Task: estimate the HSE06 result for C$_{3}$H$_{8}$S$_{2}$ (P2$_{1}$/c).
Answer: calculated band gap 5.19 eV

Q: What does r2SCAN give for Ba$_{2}$B$_{4}$Se$_{13}$ (P2$_{1}$/c)?
A: The calculated band gap is 1.62 eV.

Q: What does HSE06 give for SnSrLi$_{2}$S$_{4}$ (I$\bar{4}$2m)?
A: The calculated band gap is 3.64 eV.
In the lab, it shows a band gap of 3.1 eV (tetragonal).

Task: estimate the r²SCAN+rVV10 result for C18H24CuN12O10V2 (P-1).
Answer: calculated band gap 2.00 eV

Q: What does HSE06 give for MoGaO$_{3}$ (C2/c)?
A: The calculated band gap is 2.42 eV.

Task: estimate the HSE06 result for YPbIO$_{6}$ (P$\bar{3}$1c).
Answer: calculated band gap 3.30 eV

Task: estimate the HSE06 result for Ga2TeSe4 (I4/m).
Answer: calculated band gap 2.20 eV

Task: estimate the HSE06 result for SrAuScTe3 (Pnma).
Answer: calculated band gap 1.00 eV

Task: estimate the HSE06 result for gallium(I) tetrachloroaluminate (Pnna).
Answer: calculated band gap 5.25 eV

Task: estimate the HSE06 result for OsEuSr$_{2}$O$_{6}$ (P2$_{1}$/c).
Answer: calculated band gap 2.10 eV

Q: What does r2SCAN give for Ir$_{4}$NiLa$_{2}$Ge$_{3}$ (P$\bar{4}$m2)?
A: The calculated band gap is 0.00 eV.

Task: estimate the HSE06 result for Bi$_{2}$Rh$_{3}$As (Cmc2$_{1}$).
Answer: calculated band gap 0.00 eV

Task: estimate the r2SCAN result for SnPb$_{2}$PdBa (I4mm).
Answer: calculated band gap 0.00 eV

Task: estimate the r2SCAN result for CuCo2Cr6Se12 (C2/m).
Answer: calculated band gap 0.00 eV

Q: What does HSE06 give for UP2S6 (P4_2/m)?
A: The calculated band gap is 2.51 eV.

Q: What does HSE06 give for Ca3Sc2NpN6 (C2/m)?
A: The calculated band gap is 2.74 eV.